Computed values

PBEsol run on HfNb3Ti2C6 in C2/m, (100) surface, 19.9 Å film finished: surface energy γ = 1.8 J/m^2
LDA run on orthorhombic ordered In0.5Ga0.5P0.5As0.5(100) surface in No. 31, film thickness 8.3 Å (remark: doubtful: it includes the strain energy of another functional's geometry) finished: surface energy γ = 0.8 J/m^2
MACE-MPA-0 (machine-learned potential) run on orthorhombic titanium(IV) oxide (TiO2) in No. 62, (010) surface plane, film thickness 5.6 Å (remark: doubtful) finished: surface energy γ = 0.2 J/m^2; vs experiment: TiO2 (rutile, P42/mnm): mean surface energy 2.2 J/m² (calorimetry)
PBE run on orthorhombic CoFeB2(010) surface in No. 26, film thickness 7.9 Å finished: surface energy γ = 2.9 J/m^2
PBE run on trigonal MoTiC(11-20) surface in No. 156, film thickness 6.0 Å finished: surface energy γ = 3.0 J/m^2
SevenNet-0+D3(BJ) (machine-learned potential) run on In4GaAs2Sb3 in Cm, (010) surface, 8.9 Å film finished: surface energy γ = 0.5 J/m^2
r2SCAN run on cubic GaAuLi2(110) surface in No. 216, film thickness 8.7 Å finished: surface energy γ = 0.9 J/m^2
r2SCAN run on rhombohedral ordered YSc0.5Ga0.5N2(11-20) surface in No. 160, film thickness 8.2 Å finished: surface energy γ = 2.1 J/m^2
PBEsol run on tetragonal In3P2Sb(100) surface in No. 119, film thickness 6.5 Å finished: surface energy γ = 0.6 J/m^2
PET-OMAD-S (machine-learned potential) run on tetragonal ZnHf4Si(100) surface in No. 97, film thickness 13.2 Å finished: surface energy γ = 2.3 J/m^2
PBE run on monoclinic Al2NiCo(001) surface in No. 4, film thickness 9.1 Å (remark: doubtful: it includes the strain energy of another functional's geometry) finished: surface energy γ = 2.5 J/m^2
MACE-MPA-0 (machine-learned potential) run on monoclinic BiNa2SbO4(100) surface in No. 5, film thickness 14.7 Å finished: surface energy γ = 0.5 J/m^2
PET-MAD-S 1.6 (machine-learned potential) run on orthorhombic MoTi3N2(010) surface in No. 44, film thickness 8.3 Å finished: surface energy γ = 2.3 J/m^2
PBEsol run on HfMoN2 in P-6m2, (11-20) surface, 8.9 Å film finished: surface energy γ = 1.7 J/m^2
PBEsol run on tetragonal ZnPdTi2(110) surface in No. 123, film thickness 6.8 Å finished: surface energy γ = 1.9 J/m^2
r2SCAN run on rock-salt ScS in Fm-3m, (110) surface, 9.1 Å film finished: surface energy γ = 1.1 J/m^2
PBE run on hexagonal trisodium bismuthide(0001) surface in No. 194, film thickness 19.3 Å (remark: doubtful: it includes the strain energy of another functional's geometry) finished: surface energy γ = 0.2 J/m^2
MACE-MPA-0 (machine-learned potential) run on α-quartz SiO2 in P3121, (10-10) surface, 7.2 Å film finished: surface energy γ = 2.3 J/m^2; vs experiment: surface energy 1 J/m² (quartz, single crystal, (10-10) face)
PET-OMat-S (machine-learned potential) run on tetragonal Sn2CuZr(100) surface in No. 129, film thickness 8.3 Å finished: surface energy γ = 1.1 J/m^2
LDA run on rhombohedral AlBAs2(11-20) surface in No. 160, film thickness 5.5 Å finished: surface energy γ = 0.7 J/m^2
PET-MAD-S 1.6 (machine-learned potential) run on hexagonal tantalum disilicide(0001) surface, film thickness 11.0 Å finished: surface energy γ = 2.3 J/m^2
LDA run on monoclinic SiGeN2O(100) surface in No. 4, film thickness 9.5 Å finished: surface energy γ = 1.9 J/m^2
SevenNet-l3i5 (machine-learned potential) run on tetragonal NiRuSi4(101) surface in No. 123, film thickness 12.8 Å finished: surface energy γ = 1.1 J/m^2
PBEsol run on C49-titanium disilicide(100) surface, film thickness 7.0 Å finished: surface energy γ = 2.2 J/m^2
PBEsol run on orthorhombic Nb2TaCN2(010) surface in No. 44, film thickness 8.8 Å (remark: doubtful: it includes the strain energy of another functional's geometry) finished: surface energy γ = 1.8 J/m^2
PBE run on tetragonal NiCo2Si6(100) surface in No. 139, film thickness 7.6 Å finished: surface energy γ = 1.6 J/m^2
PBE run on tetragonal CoMnVSc(110) surface in No. 99, film thickness 6.2 Å (remark: doubtful: it includes the strain energy of another functional's geometry) finished: surface energy γ = 2.0 J/m^2
PBE run on orthorhombic ordered In0.2Ga0.8As0.6Sb0.4(010) surface in No. 44, film thickness 6.4 Å finished: surface energy γ = 0.5 J/m^2
PET-OMAD-S (machine-learned potential) run on trigonal TaTiHfN3(11-20) surface in No. 156, film thickness 7.7 Å finished: surface energy γ = 2.6 J/m^2
SevenNet-0 (machine-learned potential) run on rhombohedral TaHfCN(11-20) surface in No. 160, film thickness 7.9 Å finished: surface energy γ = 2.2 J/m^2
r2SCAN run on tetragonal ordered Ge0.5SiSn0.5C(100) surface in No. 119, film thickness 5.2 Å finished: surface energy γ = 1.6 J/m^2
optB86b-vdW run on rhombohedral ordered Hg0.5Zn0.5S(11-20) surface in No. 160, film thickness 7.9 Å (remark: doubtful: it includes the strain energy of another functional's geometry) finished: surface energy γ = 0.4 J/m^2